Simulation summary

According to PET-OMat-S (machine-learned potential), ZrRhAs [F-43m] has a G_VRH of 55.59 GPa, an E_Hill of 147.7 GPa, an elastic constant C11 of 198.6 GPa, an elastic constant C12 of 115.9 GPa, an elastic constant C44 of 67.78 GPa and a ν (Hill average) of 0.328.

According to DFT (r2SCAN), TaPt6Ga [P4/mmm] has a lattice parameter a of 3.950 Å and a cell parameter along the c axis of 7.860 Å.

According to HSE12, the Rh3Cu (11-20) surface [No. 187] (8.0 Å thick layer) has a DOS within ~0.2 eV of E_F of 0.726 states/eV per atom.

At the hybrid DFT (HSE06) level, BaSrCd2Sb2Br2 [P2/m] (remark: doubtful: it includes the strain energy of another functional's geometry) shows a ΔE_mix vs. R-3m SrCdSbBr and R-3m BaCdSbBr of -0.522 meV/atom.

At the DFT (r2SCAN) level, the Ga_Mg defect in Mg6TiO8 [No. 225] (x_Ga = 16.7%) (remark: doubtful) shows a net μ_spin per cell of 0.984 μB and a largest on-site spin moment of 0.669 μB.

At the DFT (PBEsol) level, SnGe2 [No. 12] shows a DOS within ~0.4 eV of E_F of 0.094 states/eV per atom.

At the hybrid DFT (HSE06) level, the H_i (q = 0) defect in rock salt YbP (P-rich limit, 32-atom supercell) (remark: doubtful: it includes the strain energy of another functional's geometry) shows a defect formation energy of -0.46 eV.

According to r²SCAN+rVV10, the V3Ir (110) surface [No. 225] (6.3 Å thick layer) has an E_vac − E_F of 4.82 eV.

According to DFT (r2SCAN), the V_Cu (q = 0) defect (13-fold site) in BaCu4As2 [No. 166] (simulation box of 28 atoms) has a DOS within ~0.4 eV of E_F of 0.260 states/eV per atom.

At the N12 level, the V_Cu (q = 0) defect in CuGa2Te4 [No. 121] (simulation box of 35 atoms) shows a DOS within ~0.4 eV of E_F of 0.356 states/eV per atom.

According to r²SCAN+D4, the (010) surface of SrBiO2Cl [P21/m] (8.4 Å film) has an ionisation energy of 5.71 eV.

According to HISS, the CmCl3 (0001) surface [No. 176] (8.2 Å thick layer) has a computed bandgap energy of 6.16 eV.

According to DFT (LDA), AuAg2 [No. 139] has a DOS within ~0.4 eV of E_F of 0.274 states/eV per atom.

According to vdW-DF-C09, Ca3NTe [No. 166] has a DOS within ~0.4 eV of E_F of 0.437 states/eV per atom.

At the DFT (r2SCAN) level, PuZnGa [No. 74] shows an enthalpy of formation of -0.46 eV atom⁻¹.

At the SCAN+rVV10 level, the PtNi2Si4 (11-20) surface [No. 166] (7.3 Å thick layer) (remark: doubtful) shows a DOS within ~0.2 eV of E_F of 0.395 states/eV per atom.

According to DFT (r2SCAN), the Si_Zn defect in tetragonal ZnV2O4 (1 out of 4) (remark: not the ground state; doubtful) has a lattice parameter a of 5.888 Å, a cell parameter along the c axis of 8.369 Å, a mean dopant-site bond length (CN = 4) of 1.657 Å and a relative change in volume per atom of -1.266 %.

According to DFT (r2SCAN), the V_Zn (q = 0) defect (site 1 of 3) in Sr4Zn3Ge [No. 25] (32-atom supercell, referenced to the pure elements) has a defect formation energy of 0.71 eV.

At the DFT (PBEsol) level, the V_Fe (q = 0) defect in Ca2FeIrO6 [No. 12] (simulation box of 40 atoms) (remark: not the ground state; doubtful) shows a DOS within ~0.4 eV of E_F of 0.578 states/eV per atom, an electron spin polarization in an energy window around E_F of -19.20 %, a net μ_spin per cell of 6.859 μB and a largest on-site spin moment of 2.073 μB.

At the HSEsol level, the B_i (q = 0) defect in Ba2Cu4SnSb3 [No. 115] (simulation box of 30 atoms) shows a DOS within ~0.4 eV of E_F of 0.267 states/eV per atom.

At the MACE-MPA-0 (machine-learned potential) level, Pt substituting for Cu in Au2CuIn2Sn [P-4m2] (1 in 4) shows a substitution energy E_sub of -0.33 eV.

At the DFT (LDA) level, CdCl2-type MgCl2 shows an average electron effective mass of 0.37 m₀.

At the TM level, the (100) surface of Na2HgSnSe4 [I-4] (16.8 Å film) shows an electron affinity of 4.20 eV.

At the BLYP level, the scheelite-type RbO4I (001) surface (12.9 Å thick layer) (remark: doubtful: it includes the strain energy of another functional's geometry) shows a surface energy of 0.07 J/m2.